tetragonal Mn₅Si₂Al (space group I4/mmm, no. 139) by vdW-DF-cx → density of states within about 0.2 eV of the Fermi level 1.193 states/eV per atom, spin polarisation near the Fermi level 1.20 %, largest spin moment on one atom 1.521 μB
tetragonal In₂AgAsS₂ (space group I-4m2, no. 119) by PET-MAD-S 1.6+D3(BJ) (machine-learned potential) (remark: without LO-TO splitting) → highest zone-center phonon 293 cm-1